compound & system & method & remark & segregation energy from a substitutional site in bulk HfO2 (negative if bound) [eV] \\
\hline
Zr on a Hf site at the (110) twin boundary of monoclinic HfO$_2$ & substituting on the most compressed Hf site, charge 0, one solute atom per 1.15 nm² & r2SCAN & not checked against measurements & 0.00 \\